First-principles data

- trigonal ordered Cd0.5Zn0.5S in P3m1: AM05 formation energy -0.64 eV/atom
- HfTiN in Pmn21, -0.8% uniaxial strain along [010]: DFT-LDA calculated band gap 0.00 eV